First-principles data

compound  symmetry  system  method  remark  result
ordered Ta1.5Nb0.5O5  Amm2  V_{O} (q = 0) defect (site 4 of 6), 28-atom cell  PW91  -  computed widest gap near the Fermi level 1.963 eV; computed gap between filled and empty levels 0.535 eV
AuBi2  Fm-3m  (111) surface, 4.1 Å film  PW91  -  computed band gap 0.0 eV
ordered GaTe0.5Se0.5  -  two-dimensional structure  HSE06@PBE  -  computed band gap 2.6 eV
CsInI2 (10-10) surface  P-3m1  17.9 Å film  PBE  -  ionization potential 5.2 eV
LaH2F  P6/mmm  (11-20) surface, 4.1 Å film  PBE  -  surface energy 0.5 J/m²
WC-type NbN (11-20) surface  P-6m2  5.9 Å film  PBE  -  surface energy 2.8 J/m²
ScInSe3  P3m1  two-dimensional structure, 2 layers  HSE06  doubtful: the k-mesh, or the interpolation on it, may be too coarse  work function 3.7 eV
NaLiTaNbO6  R3  -  rSCAN  -  computed band gap 3.6 eV
ordered In0.75Ga0.25Se  P3m1  -  rev-vdW-DF2  doubtful: the gap is so narrow that the bands may be inverted  hole mass (harmonic mean over directions) 0.090 m_e
Ga3AlP4  P3m1  neutral Al-on-Ga antisite (site 3 of 3), 32-atom cell  PBE+D3(BJ)  -  computed widest gap near the Fermi level 1.530 eV; computed gap between filled and empty levels 1.530 eV
2H delafossite AgCoO2 (11-20) surface  -  5.8 Å film  PBE  -  electron affinity 4.4 eV
YSc2InN4  I-4m2  V_{In} (q = 0) defect, under -0.75% of biaxial strain in the (001) plane, 40-atom cell  PBEsol  doubtful: the moment doesn't fit the electron count, so bands are partly filled on this k-mesh  net spin moment of the cell 1.491 μB; largest spin moment on one atom 0.171 μB